Crystal; Space group; System; Functional; Remark; Result
tetragonal cerium copper silicide (CeCu2Si2); I4/mmm; (100) slab, 8.1-Å-thick slab; r²SCAN; -; workfunction 3.9 eV
cubic ZrAu2Ga intermetallic; Fm-3m; (110) slab, 7.0-Å-thick slab; PBEsol+SOC; -; calculated band gap 0.0 eV
NiAs-type MgTe(11-20) surface; -; 6.3-Å-thick slab; LDA; doubtful: it includes the strain energy of another functional's geometry; surface energy per unit area 0.6 J/m2
orthorhombic hafnium titanium nitride (HfTi2N2); Immm; (100) slab, 4.6-Å-thick slab; r²SCAN; -; electronic DOS in a window of about ±0.2 eV centered on the Fermi energy 0.730 states/eV per atom
Nb4TaIr11; Ama2; far pair; PBEsol; -; "electronic DOS in a window of about ±0.4 eV centered on the Fermi energy 0.507 states/eV per atom; energy change ΔE on forming the pair from isolated defects 0.027 eV"
cubic BaAu4Bi intermetallic; F-43m; -; MACE-MPA-0 (machine-learned potential); -; "shear modulus (VRH average) 13.47 GPa; Young's modulus E in the Hill approximation 37.98 GPa; C11 88.08 GPa; C12 60.70 GPa; C44 13.33 GPa; Hill-averaged Poisson ratio 0.409"
cubic WCr intermetallic; Pm-3m; (110) slab, 6.4-Å-thick slab; HSE12; -; electronic DOS in a window of about ±0.2 eV centered on the Fermi energy 0.565 states/eV per atom
InAlSeS; Cm; -; SevenNet-0 (machine-learned potential); -; formation energy from the elements -0.7 eV per atom